Computed values

Li3AgPb4Te4F4 in I-42m / DFT-r2SCAN / mean electron effective mass 0.33 m_e